Formula; Symmetry; Case; Method; Result
PdNi2Si4; Cm; -; r2SCAN; "volumetric mass density 5.816 g/cm3; average nearest-neighbor distance ⟨dNN⟩ 2.320 angstrom; cell length a 11.22 angstrom; lattice parameter b 3.546 angstrom; cell parameter along the c axis 4.877 angstrom; angle β between the conventional lattice vectors a and c 98.35 deg"
TiGeO4 (110) surface; C2/m; thickness t = 10.5 Å; PBEsol+U; EA 4.44 eV